First-principles data

transition-state theory on rev-vdW-DF2//r²SCAN+rVV10 run on OH-terminated amorphous SiO2 (4.1 OH nm⁻²), reaction O-H* + Ru(cymene)(chd) → O-Ru(cymene)(chd·H)* (Ru(cymene)(chd) = (1,3-cyclohexadiene)(p-cymene)ruthenium) at a full inhibitor layer of acetic acid (bound by AcOH + OH* → C2H3O2* + H2O; 3.4 per nm²), less one molecule per cell,, 1.45 nm² surface unit cell, gas-phase pressure of 10 Pa (remark: not checked against measurements; an unconfirmed saddle; one patch of a glass that a learned potential made; the slab has a lower form; with estimated vibrations) finished: Arrhenius activation energy of the surface reaction starting from the adsorbed state at 250 °C = 0.61 eV, log10 of the first-order rate constant for reaction of the adsorbed species, in s⁻¹, at 250 °C = 6.6, log10 of the gross forward rate per site in s⁻¹ at 250 °C, not corrected for the reverse reaction = -3.3